DFT results

## (0 0 1)-oriented BaNi$_2$Ge surface in Pmmn, No. 59, no spin
DFT-r2SCAN results
work function φ: 1.59 eV

## BiIn$_2$Se$_4$I in Pnma, No. 62, interstitial S atom
the study of a defect in DD-RSH-CAM (with r2SCAN+rVV10's lattice and size correction) results
E$_C$ − E$_D$ (DD-RSH-CAM): 1.66 eV
acceptor charge transition level (CTL) of the defect above E$_V$ in DD-RSH-CAM: 2.00 eV
depth of the deepest CTL from the closest band edge (DD-RSH-CAM functional): 0.80 eV

## AgMgGaSe3 in P21, (100) surface
DFT-r2SCAN results
surface energy γ: 0.37 J m-2

## Sr$_3$TiVO$_7$ in I4mm, No. 107
r2SCAN+U results
E$_f$: -3.20 eV/atom

## Ca$_2$BeN$_2$ in P2$_1$/c, No. 14
DD-RSH-CAM results
theoretical lowest direct band-to-band transition energy minus band gap in DD-RSH-CAM: 0.09 eV

## BaGa$_2$As$_2$ in P2$_1$/c, No. 14
DFT-HSE06 results
theoretical bandgap energy: 1.68 eV

## HfSnO$_4$ in Cmmm, No. 65
HSE06 with spin-orbit coupling where it matters, over all directions results
electron effective mass: 0.37 m₀

## tetragonal UFe2Si2 in I4/mmm
DFT-r2SCAN results
volume per atom: 15.6 Å³/atom